compound  space group  system  theory  remark  result
HgPb₃Te₄  Pm-3m, no. 221  -  LDA  doubtful: the cell and its end members may not have kept one structure  mixing enthalpy with respect to Fm-3m PbTe and Fm-3m HgTe 50.23 meV atom⁻¹
D022-TiNi₃ (100) surface  -  film thickness 5.3 Å  TM  -  WF 4.45 eV
Ta₃Nb₂VC₆  C2/m, no. 12  neutral niobium vacancy, calculated in a cell of 36 atoms  rev-vdW-DF2  -  density of states within about 0.4 eV of the Fermi energy 0.348 states/eV per atom
ZnPo (zinc polonide)  F-43m, no. 216  (110) slab, film thickness 6.7 Å  optB86b-vdW  -  ionisation energy 4.93 eV
Cu3Au-type VPt₃  -  tin at the platinum position, substitution level 1/24  optPBE-vdW  doubtful: it includes the strain energy of another functional's geometry  substitution energy 0.54 eV
BaMgAg (100) surface  P4/nmm, no. 129  film thickness 11.7 Å  r2SCAN  doubtful  density of states within about 0.2 eV of the Fermi energy 0.737 states/eV per atom
Hf2SnGeO8  Pmmm  N substituting for O (next to 1 Hf and 2 Sn), 1 in 24  r2SCAN  -  lattice parameter along the a axis 3.131 Å; unit cell dimension b 6.654 Å; cell parameter along the c axis 6.788 Å; ⟨d_NN⟩ (dopant site, 3-fold coordination) 2.095 Å; ΔV/V (per-atom volumes) 0.792 %
KCuTe (11-20) surface  P6₃/mmc, no. 194  film thickness 4.4 Å  HSE06  -  ionisation energy 4.61 eV